Computed values

When Au2ScGaSe4 (P-3m1, trigonal) is calculated with SevenNet-0 (machine-learned potential), the enthalpy of formation is -0.71 eV per atom.

When BiPb2NbO6 (Amm2, orthorhombic) is calculated with MACE-MPA-0 (machine-learned potential), the min. optical phonon freq. at Γ (imag. as negative) is 46.76 1/cm.

We ran HSE06@PBE on Na2TaNO6 (R32, rhombohedral) and found that its calculated band gap is 3.20 eV.

We ran TPSS on 39R-SiC (R3m, rhombohedral) and found that its calculated Eg (direct) is 2.898 eV. Measurements on SiC (cubic, F-43m) find a smallest direct gap of 6.0 eV (300 K).